Relaxed structures from a DFT study of interstitial Pd in InAl3P4 (P-43m)

They can include metastable forms and reference structures, such as a clean host or a free molecule. Learned potentials proposed many of the starting structures, and made any amorphous part.

A periodic cell (Al18In6P24Pd, charge +2, atomic moments summing to 1.2 μB), relaxed in r2SCAN with forces of up to 0.12 eV/Å left:
49
Lattice="-5.5794 -5.5794 5.5794 -5.5794 5.5794 5.5794 -5.5794 0 -11.1589" pbc="T T T"
P -7.037 1.403 -7.003
Pd -10.812 -3.214 -5.901
Al -8.259 -2.807 -5.635
In -5.564 -0.056 -5.573
Al -8.367 2.732 -5.562
P -7.043 -1.496 -4.111
P -9.698 1.42 -4.112
P -9.713 -4.136 -4.028
Al -2.829 -0.115 -2.84
Al -8.379 -0.041 -2.782
Al -11.137 2.734 -2.777
Al -5.589 2.734 -2.781
Al -11.206 -2.787 -2.724
P -7.062 -4.157 -1.475
P -12.593 1.395 -1.466
P -7.044 1.407 -1.457
P -9.703 -1.488 -1.448
P -4.144 -1.506 -1.446
P -9.707 4.074 -1.449
Al -8.392 -2.845 -0.007
In -11.149 -0.048 0.014
In -5.6 -0.049 -0.013
Al -8.374 2.729 -0.001
P -12.603 -1.514 1.443
P -7.071 -1.494 1.448
P -4.156 1.4 1.449
P -7.032 4.071 1.442
P -9.704 -4.168 1.467
P -9.709 1.413 1.454
Al -5.54 -2.8 2.674
Al -2.746 0.031 2.746
Al -13.903 -0.114 2.812
Al -8.393 -0.037 2.795
Al -11.159 2.733 2.784
Al -5.603 2.726 2.775
P -7.128 -4.132 4.118
P -9.731 -1.485 4.114
P -4.133 -1.405 4.1
P -7.059 1.423 4.113
P -4.092 4.031 4.082
Al -8.45 -2.789 5.606
In -11.197 -0.047 5.553
In -5.616 0.035 5.605
Al -8.4 2.726 5.559
In -5.599 5.298 5.555
P -7.063 -1.48 7.044
P -9.72 1.39 7.004
P -7.084 4.039 7.072
Al -8.389 -0.015 8.376

A periodic cell (Al18In6P24Pd), relaxed in r2SCAN:
49
Lattice="-5.5794 -5.5794 5.5794 -5.5794 5.5794 5.5794 -5.5794 0 -11.1589" pbc="T T T"
P -7.048 1.479 -7.064
In -5.51 0.078 -5.67
Al -8.385 -2.774 -5.568
Al -8.37 2.783 -5.575
P -9.795 -4.209 -4.211
P -6.956 -1.365 -4.207
P -9.707 1.456 -4.125
Al -11.154 -2.777 -2.806
Pd -8.346 -2.816 -2.79
Al -5.595 -2.779 -2.776
Al -13.936 0.002 -2.777
Al -8.369 -0.002 -2.794
Al -2.81 0 -2.801
Al -11.156 2.783 -2.788
Al -5.587 2.783 -2.789
P -4.132 -1.449 -1.452
P -12.631 1.479 -1.451
P -7.038 1.454 -1.456
P -9.688 4.115 -1.473
P -9.783 -1.374 -1.382
Al -8.355 -2.776 -0.009
In -5.58 0.009 -0.002
Al -8.373 2.781 -0.005
In -11.229 0.075 0.082
P -9.692 -4.101 1.45
P -12.631 -1.466 1.47
P -7.029 -1.447 1.452
P -9.697 1.478 1.482
P -4.119 1.453 1.452
P -7.054 4.093 1.481
Al -5.581 -2.781 2.79
Al -13.948 0.004 2.788
Al -8.368 -0.001 2.788
Al -2.796 -0.003 2.79
Al -5.583 2.761 2.791
P -7.052 -4.121 4.095
P -9.681 -1.484 4.111
P -4.133 -1.447 4.127
P -7.044 1.45 4.13
P -4.111 4.094 4.099
P -12.525 1.363 4.22
In -5.66 5.488 5.494
Al -8.356 -2.801 5.581
In -5.583 0.006 5.582
Al -8.386 2.782 5.575
In -11.078 -0.097 5.667
P -7.038 -1.449 7.03
P -7.059 4.096 7.047
P -9.69 1.46 7.06

A periodic cell (Al18In6P24Pd), relaxed in r2SCAN with forces of up to 0.23 eV/Å left:
49
Lattice="-5.5794 -5.5794 5.5794 -5.5794 5.5794 5.5794 -5.5794 0 -11.1589" pbc="T T T"
P -7.06 1.422 -7.048
Al -8.417 -2.814 -5.618
In -5.598 -0.012 -5.597
Al -8.388 2.76 -5.597
P -9.772 -4.223 -4.231
P -7.051 -1.476 -4.139
P -9.724 1.433 -4.148
Al -11.178 -2.799 -2.779
Al -8.429 -0.012 -2.767
Al -2.825 -0.027 -2.798
Al -11.165 2.757 -2.8
Al -5.604 2.751 -2.785
Pd -8.598 -2.863 -2.553
P -12.644 1.45 -1.47
P -4.146 -1.466 -1.437
P -7.058 1.426 -1.449
P -9.737 4.093 -1.447
P -9.857 -1.303 -1.344
Al -8.418 -2.8 0.006
In -5.615 -0.03 0.008
Al -8.397 2.757 -0.006
In -11.301 0.077 0.135
P -4.143 1.421 1.442
P -9.735 -4.155 1.453
P -12.666 -1.505 1.485
P -7.069 -1.485 1.454
P -9.714 1.449 1.483
P -7.072 4.069 1.476
Al -5.604 -2.816 2.778
Al -13.984 -0.036 2.802
Al -8.391 -0.031 2.795
Al -2.811 -0.028 2.777
Al -5.601 2.732 2.784
Al -11.167 2.763 2.824
P -7.062 -4.156 4.098
P -9.711 -1.506 4.119
P -4.161 -1.467 4.106
P -7.062 1.422 4.13
P -4.138 4.075 4.092
P -12.534 1.338 4.182
In -5.664 5.474 5.51
Al -8.379 -2.832 5.57
In -5.607 -0.029 5.578
Al -8.402 2.752 5.576
In -11.12 -0.113 5.657
P -7.056 -1.491 7.022
P -9.713 1.423 7.049
P -7.068 4.075 7.035
Al -8.373 -0.033 8.37

A periodic cell (Al18In6P24Pd, charge +1, atomic moments summing to 0.6 μB), relaxed in r2SCAN with forces of up to 0.11 eV/Å left:
49
Lattice="-5.5794 -5.5794 5.5794 -5.5794 5.5794 5.5794 -5.5794 0 -11.1589" pbc="T T T"
P -7.036 -1.464 -9.679
P -7.041 1.448 -7.03
Al -8.367 -2.761 -5.583
In -5.572 0 -5.586
Al -8.367 2.767 -5.581
P -9.728 -4.077 -4.088
P -7.019 -1.454 -4.129
P -9.698 1.449 -4.136
Al -11.216 -2.765 -2.767
Al -5.568 -2.778 -2.789
Al -8.357 -0.001 -2.809
Al -2.785 -0.009 -2.794
Al -5.525 2.739 -2.759
Al -11.104 2.811 -2.816
P -7.023 -4.111 -1.467
P -9.695 -1.465 -1.487
P -4.116 -1.45 -1.454
P -7.035 1.447 -1.46
P -12.59 1.498 -1.496
P -9.688 4.13 -1.459
Al -8.363 -2.787 -0.013
Pd -13.952 -0.015 0.011
In -11.084 -0.012 0.012
In -5.578 -0.007 -0.001
In -0.076 -0.015 -0.03
Al -8.358 2.792 -0.016
P -9.682 -4.13 1.439
P -7.035 4.132 1.442
P -12.569 -1.494 1.49
P -7.042 -1.451 1.451
P -9.686 1.477 1.46
P -4.122 1.45 1.457
Al -5.588 -2.778 2.783
Al -13.933 -0.004 2.804
Al -8.372 -0.007 2.788
Al -2.798 -0.003 2.8
Al -5.633 2.741 2.754
P -7.053 -4.098 4.112
P -4.134 -1.455 4.12
P -9.701 -1.449 4.129
P -7.053 1.451 4.136
P -4.157 4.089 4.081
Al -8.38 -2.786 5.59
In -11.156 0.008 5.575
In -5.582 -0.002 5.577
Al -8.371 2.795 5.588
P -7.049 -1.446 7.03
P -9.714 1.47 7.039
Al -8.382 0 8.346

A periodic cell (Al18In6P24Pd, charge +1, atomic moments summing to 0.7 μB), relaxed in r2SCAN:
49
Lattice="-5.5794 -5.5794 5.5794 -5.5794 5.5794 5.5794 -5.5794 0 -11.1589" pbc="T T T"
P -7.058 1.476 -7.032
P -9.714 4.127 -7.021
Al -8.421 -2.778 -5.599
In -5.578 0.038 -5.6
Al -8.376 2.811 -5.567
P -7 -1.485 -4.2
P -9.731 -4.105 -4.136
P -9.72 1.479 -4.091
Al -11.193 -2.785 -2.805
Al -8.283 -0.095 -2.848
Al -2.779 0.042 -2.795
Al -11.306 2.865 -2.829
P -7.012 -4.104 -1.498
P -9.702 -1.473 -1.483
P -4.106 -1.453 -1.511
P -12.693 1.46 -1.469
P -6.961 1.466 -1.475
Pd -9.586 1.58 -1.521
P -9.691 4.168 -1.475
Al -8.34 -2.783 -0.024
In -11.247 -0.056 -0.007
In -5.539 -0.017 -0.02
Al -8.211 2.922 0.042
P -9.68 -4.111 1.423
P -7.012 -1.448 1.419
P -1.516 -1.388 1.412
P -9.657 1.484 1.354
P -4.134 1.483 1.434
P -12.63 -1.464 1.483
P -6.951 4.217 1.485
Al -8.335 0.007 2.731
Al -11.133 2.792 2.73
Al -11.111 -2.775 2.766
Al -5.585 -2.769 2.779
Al -13.95 0.04 2.759
Al -2.824 0.043 2.788
Al -5.563 2.799 2.795
P -7.038 -4.088 4.117
P -9.677 -1.42 4.085
P -4.144 -1.418 4.12
P -7.038 1.475 4.105
In -11.113 0.05 5.533
Al -8.382 2.806 5.547
In -5.589 -5.552 5.554
Al -8.374 -2.764 5.562
In -5.625 -0.004 5.587
P -7.066 -1.442 7.039
P -9.699 1.49 7.022
Al -8.415 -0.001 8.354

A periodic cell (Al18In6P24Pd), relaxed in r2SCAN:
49
Lattice="-5.5794 -5.5794 5.5794 -5.5794 5.5794 5.5794 -5.5794 0 -11.1589" pbc="T T T"
P -9.692 -1.455 -7.024
P -7.05 1.442 -7.027
Al -8.372 -2.786 -5.565
In -5.577 -0.004 -5.579
Al -8.375 2.784 -5.572
P -9.711 -4.138 -4.133
P -7.048 -1.437 -4.12
P -9.72 1.461 -4.121
Al -11.204 -2.826 -2.82
Al -5.626 -2.762 -2.764
Al -8.384 0.012 -2.789
Al -2.778 0 -2.802
Al -11.167 2.798 -2.79
P -15.27 -1.46 -1.46
P -9.753 -1.501 -1.509
P -4.111 -1.461 -1.471
P -12.632 1.469 -1.464
P -6.992 1.502 -1.503
P -9.708 4.121 -1.457
P -7.044 -4.125 -1.446
Al -8.37 -2.784 -0.001
In -11.219 0.004 -0.006
Pd -8.366 -0.013 0.009
In -5.513 0.003 -0.002
Al -8.368 2.793 -0.002
P -9.694 -4.127 1.445
P -7.024 4.124 1.448
P -12.625 -1.457 1.463
P -6.978 -1.504 1.501
P -1.461 -1.454 1.451
P -9.747 1.507 1.498
P -4.104 1.472 1.461
Al -11.116 -2.763 2.758
Al -5.531 -2.826 2.815
Al -13.957 0.002 2.796
Al -8.353 0.011 2.779
Al -2.791 -0.005 2.79
Al -5.573 2.796 2.786
P -7.027 -4.135 4.124
P -9.685 -1.442 4.109
P -7.021 1.46 4.116
Al -8.363 -2.784 5.561
In -11.154 -0.005 5.566
In -5.578 -0.002 5.574
Al -8.362 2.787 5.568
In -5.578 5.561 5.571
P -7.042 -1.453 7.02
P -9.688 1.442 7.019
Al -8.367 -0.003 8.362

A periodic cell (Al18In6P24Pd, charge +2, net moment 2 μB), relaxed in HSE06 with forces of up to 0.11 eV/Å left:
49
Lattice="-5.5794 -5.5794 5.5794 -5.5794 5.5794 5.5794 -5.5794 0 -11.1589" pbc="T T T"
P -7.027 -1.441 -9.671
P -7.047 1.467 -7.014
Al -8.5 -2.676 -5.688
In -5.584 0.021 -5.57
Al -8.396 2.805 -5.579
P -9.692 -4.125 -4.114
P -7.05 -1.474 -4.113
P -12.621 -1.444 -4.108
P -9.719 1.467 -4.116
Al -11.185 -2.791 -2.789
Al -8.376 0.027 -2.794
Al -2.766 0.038 -2.785
Al -11.181 2.777 -2.777
Al -5.465 -2.68 -2.672
P -7.022 -4.123 -1.461
P -9.64 -1.519 -1.522
P -7.048 1.468 -1.455
P -4.062 -1.373 -1.379
P -12.659 1.463 -1.405
P -9.77 4.066 -1.385
In -11.059 -0.117 -0.11
Al -8.369 -2.796 0.018
In -5.596 0.037 0.028
Al -8.374 2.778 0.02
P -7.06 -1.438 1.446
P -9.715 -4.115 1.467
P -12.63 -1.414 1.471
Pd -12.64 1.484 1.468
P -9.758 1.461 1.476
P -4.13 1.483 1.462
P -7.058 4.133 1.455
Al -11.154 -2.776 2.812
Al -5.615 -2.783 2.771
Al -8.393 -0.013 2.809
Al -2.793 0.038 2.779
Al -5.601 2.791 2.785
Al -14.047 -0.103 2.901
P -7.019 -4.107 4.148
P -9.697 -1.468 4.133
P -4.208 -1.37 4.065
P -7.071 1.474 4.113
P -4.138 4.107 4.12
Al -8.365 -2.787 5.595
In -11.122 -0.036 5.598
In -5.629 0.039 5.591
Al -8.35 2.795 5.612
In -5.581 5.545 5.558
P -9.709 1.47 7.048
Al -8.403 -0.02 8.383

A periodic cell (Al18In6P24Pd, charge +1, net moment 1 μB), relaxed in HSE06 with forces of up to 0.20 eV/Å left:
49
Lattice="-5.5794 -5.5794 5.5794 -5.5794 5.5794 5.5794 -5.5794 0 -11.1589" pbc="T T T"
In -5.584 -0.005 -11.137
P -7.044 -1.455 -9.692
Al -8.372 -0.008 -8.352
P -9.709 -1.454 -7.019
P -7.057 1.443 -6.997
P -9.707 4.125 -7.013
Al -8.398 -2.778 -5.551
In -11.161 -0.006 -5.568
In -5.576 -0.003 -5.569
Al -8.391 2.785 -5.558
P -9.72 -4.113 -4.095
P -7.055 -1.437 -4.126
P -9.729 1.461 -4.109
Al -11.238 -2.822 -2.792
Al -13.961 -0.009 -2.776
Al -8.371 0.025 -2.809
Al -2.778 -0.006 -2.788
Al -11.17 2.799 -2.782
Al -5.67 -2.755 -2.748
P -9.68 -1.498 -1.494
P -4.112 -1.485 -1.475
P -7.006 1.463 -1.457
P -9.717 4.128 -1.452
P -7.04 -4.147 -1.429
P -12.645 1.484 -1.448
In -11.303 -0.076 -0.059
Al -8.362 -2.834 0.029
In -5.505 -0.005 0.008
Al -8.354 2.834 -0.011
Pd -8.573 -0.057 0.192
P -9.704 -4.138 1.469
P -12.64 -1.472 1.502
P -6.966 -1.492 1.494
P -4.11 1.461 1.481
P -9.698 1.552 1.532
P -7.02 4.127 1.462
Al -11.127 -2.785 2.789
Al -5.537 -2.845 2.834
Al -13.971 0.011 2.812
Al -5.574 2.794 2.8
Al -8.351 -0.028 2.851
P -7.038 -4.137 4.142
P -9.699 -1.469 4.144
P -7.025 1.46 4.133
Al -8.363 -2.798 5.593
In -11.14 -0.006 5.594
Al -8.363 2.783 5.589
P -7.047 -1.445 7.043
P -9.685 1.445 7.039

A periodic cell (Al18In6P24Pd), relaxed in HSE06:
49
Lattice="-5.5794 -5.5794 5.5794 -5.5794 5.5794 5.5794 -5.5794 0 -11.1589" pbc="T T T"
P -7.045 1.454 -7.026
Al -8.368 -2.787 -5.581
In -11.156 -0.003 -5.578
In -5.575 -0.005 -5.593
Al -8.369 2.797 -5.58
P -9.75 -4.074 -4.084
P -7.025 -1.455 -4.133
P -9.694 1.452 -4.135
Al -11.205 -2.761 -2.763
Al -5.574 -2.783 -2.795
Al -8.358 0 -2.802
Al -2.788 -0.004 -2.797
Al -11.116 2.817 -2.822
Al -5.531 2.754 -2.764
P -7.021 -4.12 -1.463
P -9.691 -1.46 -1.469
P -4.114 -1.459 -1.459
P -7.028 1.444 -1.455
P -12.569 1.5 -1.501
P -9.686 4.137 -1.469
Al -8.362 -2.793 -0.011
Pd -13.945 -0.012 0.009
In -11.094 0.003 -0.001
In -5.577 -0.017 -0.008
In -0.058 0.003 -0.007
Al -8.363 2.795 -0.018
P -9.689 -4.138 1.439
P -4.131 1.442 1.447
P -7.042 4.127 1.44
P -12.557 -1.502 1.5
P -7.039 -1.455 1.45
P -1.466 -1.458 1.462
P -9.684 1.472 1.46
Al -5.586 -2.783 2.79
Al -13.934 0.012 2.779
Al -8.37 -0.005 2.789
Al -2.798 0.002 2.795
Al -5.624 2.754 2.759
P -7.052 -4.111 4.116
P -9.693 -1.454 4.135
P -4.13 -1.457 4.124
P -7.049 1.442 4.132
P -4.174 4.08 4.071
Al -8.372 -2.786 5.594
In -11.158 0 5.574
Al -8.375 2.784 5.586
P -7.047 -1.437 7.038
P -9.719 1.46 7.038
Al -8.382 0.013 8.37

A periodic cell (Al18In6P24Pd, charge +4), relaxed in HSE06 with forces of up to 0.16 eV/Å left:
49
Lattice="-5.5794 -5.5794 5.5794 -5.5794 5.5794 5.5794 -5.5794 0 -11.1589" pbc="T T T"
P -7.014 -1.43 -9.646
P -7.058 1.459 -6.987
Al -8.55 -2.658 -5.734
In -5.574 0.013 -5.563
Al -8.42 2.815 -5.587
P -9.646 -4.109 -4.086
P -7.072 -1.557 -4.098
P -12.606 -1.443 -4.109
P -9.717 1.462 -4.115
Al -11.198 -2.788 -2.764
Al -8.39 0.013 -2.792
Al -2.746 0.048 -2.781
Al -11.174 2.766 -2.775
Al -5.395 -2.66 -2.647
P -7.021 -4.097 -1.518
P -9.64 -1.526 -1.524
P -7.041 1.469 -1.484
P -4.031 -1.342 -1.36
P -12.698 1.475 -1.383
P -9.794 4.04 -1.362
In -11.044 -0.122 -0.134
Al -8.383 -2.79 0.016
In -5.59 0.047 0.024
Al -8.363 2.77 -0.001
P -7.062 -1.432 1.423
P -7.072 4.136 1.441
P -9.716 -4.122 1.471
P -12.643 -1.363 1.483
Pd -12.646 1.473 1.479
P -9.772 1.471 1.483
P -4.126 1.489 1.459
Al -11.127 -2.762 2.823
Al -5.622 -2.773 2.756
Al -8.393 -0.043 2.811
Al -2.801 0.042 2.784
Al -5.608 2.785 2.767
Al -14.075 -0.148 2.938
P -4.242 -1.343 4.045
P -9.679 -1.477 4.143
P -7.094 1.485 4.089
P -4.152 4.098 4.111
P -6.991 -4.094 4.157
In -5.578 5.521 5.544
Al -8.35 -2.796 5.603
In -11.091 -0.062 5.607
In -5.646 0.059 5.583
Al -8.328 2.809 5.611
P -9.699 1.489 7.046
Al -8.419 -0.055 8.373

A periodic cell (Al18In6P24Pd, charge +3, net moment 1 μB), relaxed in HSE06 with forces of up to 0.13 eV/Å left:
49
Lattice="-5.5794 -5.5794 5.5794 -5.5794 5.5794 5.5794 -5.5794 0 -11.1589" pbc="T T T"
P -7.043 -1.464 -9.656
P -7.066 1.447 -7.024
Al -8.561 -2.634 -5.679
In -5.587 0.023 -5.585
Al -8.429 2.766 -5.595
P -9.689 -4.13 -4.115
P -7.062 -1.474 -4.121
P -9.755 1.451 -4.118
Al -11.207 -2.803 -2.787
Al -8.393 0.029 -2.803
Al -2.759 0.033 -2.793
Al -11.192 2.761 -2.753
Al -5.567 2.77 -2.78
Al -5.432 -2.657 -2.703
P -7.026 -4.117 -1.565
P -9.654 -1.524 -1.546
P -7.053 1.453 -1.471
P -4.054 -1.368 -1.384
P -9.784 4.057 -1.386
P -12.706 1.474 -1.331
In -11.062 -0.171 -0.094
Al -8.385 -2.807 -0.026
In -5.601 0.029 0.016
Al -8.374 2.769 -0.007
P -9.705 -4.131 1.445
P -7.069 -1.461 1.408
Pd -12.653 1.487 1.439
P -4.141 1.475 1.448
P -7.069 4.135 1.426
P -12.645 -1.468 1.454
P -9.771 1.46 1.457
Al -5.635 -2.792 2.757
Al -8.403 -0.047 2.782
Al -2.814 0.027 2.768
Al -5.617 2.778 2.759
Al -14.058 -0.168 2.861
P -4.248 -1.36 4.046
P -9.696 -1.492 4.111
P -7.103 1.466 4.079
P -4.164 4.079 4.117
P -7.011 -4.115 4.154
Al -8.372 -2.8 5.591
In -11.104 -0.062 5.572
In -5.669 0.038 5.578
Al -8.352 2.787 5.599
In -5.595 5.51 5.559
P -9.715 1.467 7.042
P -7.057 -1.449 7.055
Al -8.431 -0.051 8.399

A periodic cell (Al18In6P24Pd, charge +2), relaxed in HSE06 with forces of up to 0.10 eV/Å left:
49
Lattice="-5.5794 -5.5794 5.5794 -5.5794 5.5794 5.5794 -5.5794 0 -11.1589" pbc="T T T"
P -7.066 1.447 -7.047
Al -8.559 -2.6 -5.613
In -5.586 0.052 -5.59
Al -8.428 2.731 -5.588
P -9.725 -4.136 -4.127
P -7.05 -1.387 -4.126
P -9.781 1.456 -4.103
P -12.637 4.089 -4.074
Al -11.207 -2.802 -2.793
Al -5.453 -2.65 -2.762
Al -2.756 0.027 -2.8
Al -8.386 0.057 -2.798
Al -5.565 2.733 -2.791
Al -11.204 2.762 -2.712
P -7.027 -4.118 -1.604
P -9.666 -1.501 -1.547
P -4.065 -1.384 -1.405
P -7.047 1.453 -1.447
P -9.766 4.08 -1.393
P -12.715 1.477 -1.275
Al -8.374 -2.802 -0.059
In -11.077 -0.183 -0.036
In -5.596 0.016 0.015
Al -8.37 2.776 0
P -9.672 -4.124 1.431
P -12.63 -1.557 1.443
P -7.055 -1.479 1.408
Pd -12.679 1.51 1.432
P -4.142 1.471 1.446
P -7.049 4.146 1.417
P -9.737 1.451 1.453
Al -5.627 -2.802 2.768
Al -14.03 -0.186 2.797
Al -8.384 -0.04 2.769
Al -2.813 0.021 2.763
Al -5.61 2.784 2.761
P -9.693 -1.496 4.089
P -4.241 -1.365 4.059
P -7.09 1.464 4.084
P -4.17 4.074 4.14
P -7.023 -4.12 4.155
In -11.108 -0.048 5.535
Al -8.377 -2.791 5.593
In -5.672 0.031 5.589
Al -8.366 2.777 5.595
In -5.61 5.514 5.582
P -9.72 1.452 7.041
P -7.074 -1.438 7.07
Al -8.437 -0.036 8.435

A periodic cell (Al18In6P24Pd, charge +2, net moment 2 μB), relaxed in DD-RSH-CAM with forces of up to 0.12 eV/Å left:
49
Lattice="-5.5794 -5.5794 5.5794 -5.5794 5.5794 5.5794 -5.5794 0 -11.1589" pbc="T T T"
P -7.029 -1.443 -9.668
P -7.049 1.469 -7.015
Al -8.502 -2.675 -5.689
In -5.585 0.022 -5.569
Al -8.394 2.807 -5.578
P -9.691 -4.124 -4.113
P -7.051 -1.476 -4.112
P -12.623 -1.446 -4.106
P -9.716 1.469 -4.115
Al -11.185 -2.792 -2.789
Al -8.375 0.026 -2.795
Al -2.766 0.039 -2.785
Al -11.181 2.775 -2.776
Al -5.464 -2.678 -2.67
P -7.022 -4.122 -1.463
P -9.634 -1.525 -1.528
P -7.05 1.471 -1.458
P -4.058 -1.373 -1.379
P -12.661 1.465 -1.404
P -9.769 4.062 -1.386
In -11.056 -0.119 -0.114
Al -8.369 -2.796 0.017
In -5.597 0.038 0.028
Al -8.374 2.777 0.021
P -7.063 -1.439 1.448
P -9.713 -4.113 1.469
P -12.632 -1.411 1.473
Pd -12.64 1.483 1.468
P -9.76 1.462 1.478
P -4.128 1.485 1.464
P -7.061 4.131 1.458
Al -11.155 -2.774 2.811
Al -5.616 -2.784 2.771
Al -8.395 -0.013 2.808
Al -2.792 0.039 2.779
Al -5.602 2.791 2.785
Al -14.049 -0.104 2.903
P -7.021 -4.105 4.146
P -9.695 -1.471 4.13
P -4.207 -1.371 4.061
P -7.074 1.476 4.11
P -4.136 4.104 4.117
Al -8.366 -2.786 5.594
In -11.121 -0.037 5.598
In -5.63 0.04 5.591
Al -8.35 2.795 5.612
In -5.581 5.544 5.558
P -9.707 1.472 7.051
Al -8.402 -0.02 8.384

A periodic cell (Al18In6P24Pd, charge +1, net moment 1 μB), relaxed in DD-RSH-CAM with forces of up to 0.19 eV/Å left:
49
Lattice="-5.5794 -5.5794 5.5794 -5.5794 5.5794 5.5794 -5.5794 0 -11.1589" pbc="T T T"
In -5.583 -0.006 -11.137
P -7.046 -1.456 -9.689
Al -8.372 -0.008 -8.352
P -9.705 -1.457 -7.021
P -7.059 1.445 -6.999
P -9.705 4.122 -7.016
Al -8.399 -2.778 -5.551
In -11.16 -0.006 -5.568
In -5.575 -0.003 -5.57
Al -8.392 2.785 -5.558
P -9.718 -4.11 -4.092
P -7.058 -1.438 -4.124
P -9.727 1.463 -4.107
Al -11.239 -2.82 -2.791
Al -8.371 0.025 -2.81
Al -2.778 -0.007 -2.786
Al -11.17 2.799 -2.782
Al -5.67 -2.756 -2.75
P -9.679 -1.499 -1.493
P -4.11 -1.489 -1.478
P -12.65 1.488 -1.452
P -7.007 1.466 -1.459
P -9.714 4.125 -1.455
P -7.041 -4.147 -1.432
In -11.306 -0.07 -0.056
Al -8.361 -2.838 0.028
In -5.506 -0.006 0.008
Al -8.354 2.834 -0.009
Pd -8.575 -0.059 0.192
P -9.702 -4.137 1.472
P -12.643 -1.474 1.504
P -6.968 -1.497 1.497
P -9.7 1.55 1.531
P -4.108 1.463 1.482
P -7.022 4.126 1.465
Al -11.127 -2.784 2.789
Al -5.535 -2.846 2.835
Al -13.972 0.01 2.812
Al -5.574 2.794 2.8
Al -8.349 -0.025 2.851
P -7.04 -4.135 4.141
P -9.695 -1.47 4.14
P -7.025 1.463 4.133
Al -8.363 -2.798 5.593
In -11.139 -0.006 5.593
Al -8.362 2.783 5.589
P -7.05 -1.446 7.045
P -9.682 1.447 7.04
Al -8.382 -0.009 8.383

A periodic cell (Al18In6P24Pd), relaxed in DD-RSH-CAM:
49
Lattice="-5.5794 -5.5794 5.5794 -5.5794 5.5794 5.5794 -5.5794 0 -11.1589" pbc="T T T"
P -7.039 -1.462 -9.694
P -7.049 1.457 -7.029
Al -8.369 -2.794 -5.581
In -11.156 -0.004 -5.575
In -5.58 -0.003 -5.595
Al -8.366 2.802 -5.581
P -9.749 -4.079 -4.087
P -7.026 -1.461 -4.134
P -9.691 1.458 -4.137
Al -11.206 -2.764 -2.765
Al -5.571 -2.782 -2.796
Al -8.358 -0.001 -2.807
Al -2.786 -0.007 -2.797
Al -11.112 2.812 -2.816
Al -5.53 2.754 -2.769
P -7.023 -4.118 -1.472
P -9.689 -1.462 -1.473
P -4.117 -1.456 -1.455
P -7.029 1.445 -1.459
P -12.572 1.498 -1.497
P -9.686 4.139 -1.468
Al -8.361 -2.796 -0.013
Pd -13.944 -0.013 0.009
In -11.102 0 0.001
In -5.577 -0.01 0.001
In -0.054 0.004 -0.016
Al -8.362 2.795 -0.02
P -9.686 -4.141 1.438
P -7.038 4.127 1.438
P -12.564 -1.502 1.502
P -7.043 -1.457 1.451
P -4.127 1.447 1.457
P -9.685 1.471 1.456
Al -5.586 -2.782 2.789
Al -13.937 0.011 2.775
Al -8.372 -0.005 2.789
Al -2.796 -0.004 2.797
Al -5.627 2.756 2.765
P -7.056 -4.106 4.113
P -9.696 -1.453 4.133
P -4.129 -1.462 4.125
P -7.05 1.439 4.136
P -4.167 4.081 4.072
Al -8.375 -2.784 5.594
In -11.156 0.01 5.575
Al -8.374 2.787 5.586
P -7.05 -1.441 7.041
P -9.713 1.464 7.043
Al -8.379 0.012 8.375

A periodic cell (Al18In6P24Pd, charge +4), relaxed in DD-RSH-CAM with forces of up to 0.16 eV/Å left:
49
Lattice="-5.5794 -5.5794 5.5794 -5.5794 5.5794 5.5794 -5.5794 0 -11.1589" pbc="T T T"
P -7.016 -1.432 -9.643
P -7.062 1.461 -6.989
Al -8.55 -2.66 -5.734
In -5.574 0.011 -5.563
Al -8.418 2.817 -5.586
P -9.649 -4.105 -4.083
P -7.075 -1.558 -4.096
P -12.608 -1.446 -4.109
P -9.713 1.464 -4.113
Al -11.198 -2.788 -2.762
Al -8.39 0.01 -2.791
Al -2.747 0.047 -2.782
Al -11.172 2.765 -2.775
Al -5.394 -2.662 -2.649
P -7.023 -4.093 -1.517
P -9.64 -1.527 -1.524
P -7.042 1.473 -1.489
P -4.028 -1.345 -1.362
P -12.702 1.479 -1.391
P -9.791 4.038 -1.365
In -11.047 -0.117 -0.13
Al -8.384 -2.789 0.016
In -5.59 0.046 0.022
Al -8.363 2.769 -0.003
P -7.063 -1.436 1.424
P -7.075 4.133 1.443
P -9.713 -4.12 1.473
P -12.645 -1.366 1.486
Pd -12.651 1.478 1.484
P -9.763 1.474 1.487
P -4.123 1.492 1.461
Al -11.126 -2.761 2.82
Al -5.622 -2.772 2.756
Al -8.392 -0.046 2.809
Al -2.802 0.04 2.785
Al -5.608 2.785 2.768
Al -14.075 -0.146 2.937
P -4.24 -1.346 4.044
P -9.677 -1.479 4.141
P -7.098 1.487 4.085
P -4.149 4.095 4.109
P -6.994 -4.092 4.155
In -5.578 5.521 5.545
Al -8.351 -2.796 5.602
In -11.091 -0.061 5.607
In -5.646 0.059 5.584
Al -8.328 2.809 5.612
P -9.695 1.492 7.05
Al -8.418 -0.057 8.373

A periodic cell (Al18In6P24Pd, charge +3, net moment 1 μB), relaxed in DD-RSH-CAM with forces of up to 0.13 eV/Å left:
49
Lattice="-5.5794 -5.5794 5.5794 -5.5794 5.5794 5.5794 -5.5794 0 -11.1589" pbc="T T T"
P -7.045 -1.466 -9.653
P -7.068 1.449 -7.026
Al -8.559 -2.636 -5.68
In -5.589 0.022 -5.583
Al -8.426 2.768 -5.595
P -9.688 -4.128 -4.111
P -7.064 -1.476 -4.118
P -9.75 1.453 -4.118
Al -11.207 -2.804 -2.786
Al -8.393 0.027 -2.803
Al -2.759 0.032 -2.793
Al -11.19 2.76 -2.755
Al -5.569 2.772 -2.782
Al -5.433 -2.658 -2.701
P -7.028 -4.114 -1.561
P -9.651 -1.527 -1.549
P -7.055 1.456 -1.475
P -4.051 -1.37 -1.385
P -9.783 4.054 -1.387
P -12.71 1.479 -1.34
In -11.063 -0.168 -0.096
Al -8.386 -2.806 -0.025
In -5.603 0.03 0.014
Al -8.374 2.769 -0.008
P -9.703 -4.129 1.449
P -7.07 -1.462 1.41
Pd -12.655 1.488 1.442
P -4.138 1.476 1.45
P -7.073 4.132 1.429
P -12.647 -1.467 1.455
P -9.768 1.464 1.458
Al -5.635 -2.791 2.758
Al -8.405 -0.048 2.78
Al -2.814 0.028 2.77
Al -5.617 2.777 2.759
Al -14.057 -0.168 2.864
P -4.246 -1.363 4.044
P -9.695 -1.495 4.108
P -7.106 1.469 4.075
P -4.162 4.076 4.115
P -7.013 -4.113 4.152
Al -8.373 -2.8 5.591
In -11.103 -0.064 5.574
In -5.669 0.037 5.578
Al -8.352 2.787 5.6
In -5.594 5.509 5.56
P -9.712 1.47 7.046
P -7.058 -1.453 7.055
Al -8.429 -0.054 8.398
